First-principles data

The recoil ejection of H from the surface of H-terminated Si(111) with an additional 1.7 H per nm² (outward normal impulse on an outermost hydrogen atom bound to 1 surface silicon atom, 1.15 nm² simulation cell at 0 K) was studied in r2SCAN molecular dynamics (remark: this method missed its lab check on differences between elements' cohesive energies; from the kinematics of one elastic head-on hit from behind, so not a sputtering threshold), where its min. He ion impact energy for threshold recoil equals 5.44 eV, its min. Ne ion impact energy for threshold recoil equals 19.3 eV, its min. Ar ion impact energy for threshold recoil equals 36.4 eV, its min. Kr ion impact energy for threshold recoil equals 74.4 eV, its min. Xe ion impact energy for threshold recoil equals 116 eV and its threshold incident electron energy Eth for knock-on ejection equals 1.61 keV.
outward hopping of N atoms at the CoSi(100) surface with Co/Si termination (nitrogen overlayer of 5.1 atoms/nm² (4 per cell), most loosely bound atom migrating from its most stable interstitial site in the top 2.15 Å to its most stable adsorption site, others left adsorbed) was studied in BEEF-vdW on rescaled rev-vdW-DF2 geometries (remark: not checked against measurements; magnetic, but relaxed without spin; the saddle leads to a state with a displaced host atom), where its overall ΔE‡ (no ZPE correction) equals 0.21 eV.
the aqueous reaction HF + Ga(OH)2(OGaCl2(H2O))(H2O) → GaFCl2(H2O) + Ga(OH)3(H2O) (undissociated molecules at 1 mol/L in pure water, no explicit solvent) was studied in ωB97M-V/SMD//B3LYP-D4 (remark: checked against only a few measurements; the continuum hydrates HF too weakly), where its Gibbs free energy change for the reaction at 25 °C equals 4.3 kJ/mol and its electronic reaction energy equals 20.6 kJ/mol.
A pair made of a vanadium dopant on a silicon site and a chlorine dopant on a carbon site in 4H-SiC [P63mc] (4H polytype, charge 0, spin 1, on the quasi-cubic site of C and the quasi-cubic site of Si, about Cs symmetry, nucleus: Si with 4 C at 1.84 to 1.93 Å, 2.7 Å from the atom with the most spin, mean of 2 alike) was studied in DD-PBE0 on HSE06 geometries, where its net unpaired spin inside the atomic Voronoi polyhedron equals 0.019 electrons.
Within LAK ΔSCF on r2SCAN geometries, a metal with a share of the trapped electrons at interstitial H (charge -1; with two electrons trapped on metals) in In2O3 in the amorphous phase (remark: not checked against measurements; a learned potential made the glass; without the cell's charged background, about 0.2 eV higher per unit of positive charge; most sites may ionize in a larger cell; some sites aren't minima in HSE06; most sites include a lasting rearrangement of the glass; most sites are probably less stable than at charge +1) is found to have a site-averaged In 3d CLS (63 In sites, site BE minus mean In BE in the defect-free film) of -0.32 eV, a minimum In 3d core-level binding-energy shift over 63 In sites (relative to the In mean in the defect-free film) of -0.84 eV, an Eb(In 3d, highest of 63 In sites) − Eb(In 3d, defect-free film mean) of 0.16 eV, an In 3d BE shift vs. the defect-free film's In mean (average of the 10 sites with 3 O as bonded neighbors) of -0.19 eV, an In 3d BE shift vs. the defect-free film's In mean (average of the 41 sites with 4 O as bonded neighbors) of -0.34 eV and an In 3d BE shift vs. the defect-free film's In mean (average of the 12 sites with 5 O as bonded neighbors) of -0.36 eV.
N on O's site next to Si on Hf's site in HfZrO4 [Pc] (polar orthorhombic phase, Hf and Zr in alternate (001) planes, charge +2, at a 4-fold site of O, C1 symmetry, local vibrational mode: the 2nd highest of 4) was studied in DFT-r2SCAN (remark: its lab check passed, but had no case like this), where its vibrational frequency in the harmonic approximation equals 919 cm⁻¹, its wavenumber ν̃ in the harmonic approximation (Si-30 replacing Si-28 on the defect's Si site) equals 907 cm⁻¹ and its harmonic vibrational frequency with ¹⁸O substituted for ¹⁶O at an O site 1.64 Å from the defect Si atom equals 903 cm⁻¹.
The recoil ejection of HfF5 from the surface of rearranged form of fluorinated monoclinic HfO2(-111), with F, then modified (O replaced by 2 F: 1.5 per nm²) (single trajectory, E_recoil = 13.84 eV, HfF5 with its bridging ligands kicked collectively along the outward normal, 2 Hf–O + 1 Hf–F + 5 F–Hf bonds to the surface, Hf depth 3.77 Å below the top atom, cell area 1.31 nm², 0 K, leaving fragment = kicked atoms + ligands still attached − any lost) was studied in r2SCAN molecular dynamics (remark: may be off, as the trajectory didn't conserve energy well), where its kinetic energy of the departing fragment along the surface normal at t = 16.65 fs equals 11.93 eV, its kinetic energy of the departing fragment along the surface normal at t = 36.7 fs equals 8.57 eV, its kinetic energy of the departing fragment along the surface normal at t = 59.79 fs equals 5.52 eV, its kinetic energy of the departing fragment along the surface normal at t = 86.22 fs equals 4.14 eV, its kinetic energy of the departing fragment along the surface normal at t = 116.65 fs equals 3.15 eV and its kinetic energy of the departing fragment along the surface normal at t = 142.63 fs equals 2.96 eV.
the vapor-phase ligand metathesis of AlH2(C2H5) with SiH4 giving AlH3 and SiH3CH2CH3 was studied in ωB97M-V//ωB97X-D3(BJ), where its Eckart tunnelling correction κ for the highest-energy TS at 100 °C equals 1.1, its Eckart tunnelling correction κ for the highest-energy TS at 200 °C equals 1.1, its Eckart tunnelling correction κ for the highest-energy TS at 300 °C equals 1 and its Eckart tunnelling correction κ for the highest-energy TS at 400 °C equals 1.